Computed values

Formula & Symmetry & System & Theory & Remark & Result \\
\hline
hydrolytic cleavage of the germanium–silicon bond of the SiGe model compound Ge(SiH$_3$)(OH)$_2$-SiH$_3$ by H2O in an aqueous medium & - & 2 further explicit waters, in pure water, direct path with no adduct & r²SCAN-D4/SMD//B3LYP-D4 & this method missed its lab check & free energy of the pre-reaction complex with respect to the isolated reactants at 25 °C 10.2 kJ mol⁻¹; Gibbs free energy change from the isolated reactants to the first transition state, where the germanium–oxygen bond forms and the germanium–silicon bond breaks, at 25 °C 156.2 kJ mol⁻¹; ΔG(INT) relative to isolated reactants (bond cleaved, new group on central atom, T = 25 °C) 146.7 kJ mol⁻¹; product-complex free energy at 25 °C, referenced to the free reactants -12.4 kJ mol⁻¹ \\
3C-GaP & - & complex of Si substituting for Ga and a P monovacancy, charge +1, spin 1/2, about Cs symmetry, nucleus: Si with 3 P at 2.29 Å, part of the defect and with the most spin & DD-PBE0 on HSE06 geometries & this charge is never the stable one & spin density integrated over the atom's Voronoi cell 0.355 electrons \\
clean (10-10) surface of wurtzite ZnO & - & C atom (in C2H6N; bonded to 3 H and N; one of 2 alike) of the adsorbed product of the step ZrCp(NMe2)3 → Zr(C5H5)(NMe2)2* + NMe2*, coverage 0.75 per nm² & r²SCAN+rVV10 & the product may have lower forms & minimum C–H bond length 1.09 Å; maximum bond distance r$_{max}$(C–H) 1.10 Å; C–N bond length 1.46 Å; height along the surface normal, measured from the adsorbate-free slab's topmost heavy atom 2.4 Å \\
initially bare diamond(100), with symmetric dimers (2×1), after adsorbing 15.8 HF per nm² & - & reaction HF(g) → HF(surface, split or whole), 1.01 nm² cell & rev-vdW-DF2//r²SCAN+rVV10 & r2SCAN+rVV10 missed its lab check on metals; r2SCAN+rVV10's magnetism here may be an artefact & mean energy of reaction for building up this coverage from zero -1.71 eV; interval-averaged reaction energy (coverage from 11.9/nm² to the current coverage) -0.40 eV \\
the aqueous cleavage of the Si-O bond of Si(OH)F2-OSiH3 (a cluster model of SiO2) by OH⁻ & - & 2 further explicit waters, etchant at 1 mol/L, associative path & ωB97M-V/C-PCM//B3LYP-D4 & this method missed its lab check & free energy of activation ΔG$_{act}$ (25 °C, max. rise from reactants or any prior minimum) 54.1 kJ mol⁻¹; decadic logarithm of the Eyring–Polanyi rate per bond in s⁻¹ at 25 °C with etchant at 1 mol dm⁻³ 3.3 \\
C-type Y$_2$O$_3$ & - & complex of Hf substituting for Y and N substituting for O, charge -1, spin 1/2, on the Y site with 6 O at a mean 2.28 Å, about C1 symmetry, nucleus: Y with 6 O at 2.25 to 2.38 Å, 3.8 Å from the atom with the most spin & r²SCAN on HSE06 geometries & hardly checked against measurements for such a metal; the orbital term is left out, and may be large; the isotropic part lacks core polarization & ⁸⁹Y isotropic hyperfine coupling constant -19.2 MHz; ⁸⁹Y uniaxial hyperfine constant (A∥ − a$_{iso}$)/2 -2.73 MHz \\
W(110)-(2×1)-O surface (0.5 ML, threefold hollow sites) & - & reaction NH3 → NH2* + H* (dissociative adsorption), 1.13 nm² cell & rev-vdW-DF2//r²SCAN+rVV10 & r2SCAN+rVV10 missed its lab check on barriers & activation energy with respect to the adsorbed reactant 1.08 eV; transition-state energy relative to the separated reactants -0.01 eV; activation energy of the reverse reaction 1.51 eV \\
beta-Ga$_2$O$_3$ & C2/m & complex of Fe substituting for Ga and Li substituting for Ga, charge -1, spin 2, on the Ga site with 4 O at a mean 1.84 Å and the Ga site with 6 O at a mean 2.00 Å, about C1 symmetry, nucleus: Fe with 6 O at 1.70 to 2.12 Å, part of the defect and with the most spin & HSE06 & transition-metal guests' couplings missed their lab check; the orbital term is left out, and may be large & ⁵⁷Fe principal HFCC (least of the three by magnitude) -13.8 MHz; ⁵⁷Fe hyperfine coupling constant A$_2$ (principal values A$_1$, A$_2$, A$_3$ in order of magnitude) -16.8 MHz; largest-magnitude principal component of A(⁵⁷Fe) -28.1 MHz; core-polarization contribution to the ⁵⁷Fe isotropic hyperfine coupling constant -30.5 MHz \\